Crystal & System & Functional & Remark & Initial-state Ga 1s core-level binding energy shift relative to the Ga average in the defect-free film [eV] & Initial-state Ga 1s core-level binding energy shift relative to the same atom in the defect-free structure [eV] \\
\hline
low-density non-crystalline InGaZnO4 (mass density 5.24 g/cm³) & Ga atom (bonded to 4 O; 3.28 Å from the defect) at interstitial H (charge +1; as a hydroxyl; nearest metals In at 2.6 Å, Zn at 2.7 Å, Zn at 2.7 Å, Zn at 2.7 Å and Ga at 3.3 Å) & r2SCAN & not checked against measurements; a learned potential made the glass; without the cell's charged background, about 0.2 eV higher per unit of positive charge; with the core hole its sign may differ & 0.18 & 0.21 \\